Calculated properties

When the Ba-Sr-Hg-Bi compound BaSrHgBi₂ (space group #46) is calculated with PBE+D3, the electronic density of states near the Fermi level (within about 0.4 eV) is 0.263 states/eV per atom and the E_mix (ref. Ba₂HgBi₂ and Sr₂HgBi₂, both Ibam) is 10.04 meV per atom.

When a neutral W vacancy in TiW (space group P21/m) (32-atom cell) is calculated with r2SCAN meta-GGA, the electronic density of states near the Fermi level (within about 0.4 eV) is 1.143 states/eV per atom.

We ran GGA-PBEsol on the neutral Mo vacancy (VMo) in Ta-W-Mo compound TaWMo₂ (space group #225) (supercell of 32 atoms) and found that its electronic density of states near the Fermi level (within about 0.4 eV) is 0.578 states/eV per atom.

When the neutral La vacancy (VLa) in La-Pt-In compound LaPt₄In (space group #119) ((001)-oriented, in-plane biaxial strain of +1%, supercell size 24 atoms) is calculated with GGA-PBEsol (remark: doubtful: the average over energy may be far from the value at the Fermi level itself, and can even change the other way), the electronic density of states near the Fermi level (within about 0.4 eV) is 0.430 states/eV per atom.